First-principles data

At the BEEF-vdW level, CoCu7 (Fmmm) shows an electronic density of states near the Fermi level (within about 0.4 eV) of 0.572 states/eV per atom and a maximum site-projected spin moment of 1.557 Bohr magnetons.
According to hybrid DFT (HSE06), Ta2WSnSe8 (P3m1) has an electronic density of states near the Fermi level (within about 0.4 eV) of 0.344 states/eV per atom.
At the hybrid DFT (HSE06) level, PdAu2Ga (Fmmm) shows an electronic density of states near the Fermi level (within about 0.4 eV) of 0.260 states/eV per atom.
At the DFT (r2SCAN) level, LaAuInGa2 (C2) shows an electronic density of states near the Fermi level (within about 0.4 eV) of 0.296 states/eV per atom.